Simulation summary

- orthorhombic Al4P3As (No. 38), Hg at the Al position (HgAl) (next to 1 As and 3 P), 1 in 16: B3LYP computed width of the largest electronic gap close to E_F 1.850 eV, computed gap between the highest occupied and lowest unoccupied levels 0.000 eV